DFT results

Within DFT (r2SCAN), monoclinic Rb4Bi2O5 (Cm, monoclinic) is found to have a number of 2p electrons per oxygen atom in filled states of 5.1 and an occupied O 2p band center relative to the valence band maximum of -1.22 eV.

monoclinic CaFe5O7 (P21/m, monoclinic) was studied in hybrid DFT (HSE06), where its calculated Eg^dir equals 1.05 eV.

cubic Tb4FeGa6Ge6 (Im-3m, cubic) was studied in DFT (r2SCAN), where its non-4f contribution to the total magnetic moment equals 0.00 μB per formula unit.

Within r2SCAN shifted to the HSE06 gap, orthorhombic Fr2ZnGe (Cmcm, orthorhombic) is found to have a refractive index in the long-wavelength limit of 3.23, an ε∞ of 10.5, an index of refraction n for 589 nm light of 3.68, an optical birefringence (λ → ∞) of 0.581, a birefringence at 589 nm of 0.813 and a direct absorption onset at α = 1 μm⁻¹ of 0.97 eV.

Within DFT (r2SCAN), tetragonal Zr2TaRu5B2 (P4/mbm, tetragonal) is found to have a calculated energy gap including spin-orbit interaction of 0.00 eV.

monoclinic PdAu8Zn2 (C2/m, monoclinic) was studied in DFT (r2SCAN), where its mean imaginary dielectric constant ε₂ due to interband transitions at wavelengths of 800 to 2500 nm equals 25.

cubic Na3AuIn2 (Fd-3m, cubic) was studied in DFT (r2SCAN), where its imaginary part of the interband dielectric function at 3 eV equals 11 and its imaginary part of the interband dielectric function at 5 eV equals 2.3.

Within DFT (r2SCAN), V4GaSn (P4/mmm) is found to have a second-order elastic constant C11 of 201 GPa, a second-order elastic constant C12 of 76.4 GPa, a second-order elastic constant C13 of 70.1 GPa, a second-order elastic constant C33 of 232 GPa, a second-order elastic constant C44 of 108 GPa and a second-order elastic constant C66 of 101 GPa.

trigonal Tl3CaCd2F9 (P-3m1, trigonal) was studied in DFT (r2SCAN), where its me* equals 0.56 m0.

Within r2SCAN+U, orthorhombic MnCr2WO8 (Cmmm, orthorhombic) is found to have a minimum Mn–O interatomic distance of 1.87 Å, a minimum W–O interatomic distance of 1.91 Å and a minimum Cr–O interatomic distance of 1.92 Å.

Within DFT (r2SCAN), La4Ag2Au3 (C2/m) is found to have a free-carrier plasma energy without interband screening of 2.63 eV, an unscreened plasma energy (minimum over polarisation directions) of 2.43 eV, a first (lowest) plasmon energy of 11.41 eV, a LSPR quality factor −ε′/ε″ (λ = 633 nm) of 0.68, an αs (opaque sample) of 37 % and a daylight transmittance of a 10 nm film of 36 %.

monoclinic SrCa2SnBr8 (P2/m, monoclinic) was studied in hybrid DFT (HSE06), where its calculated Eg^dir equals 3.99 eV, its calculated energy gap including spin-orbit interaction equals 3.86 eV and its calculated min. direct gap (incl. SOC) equals 3.88 eV.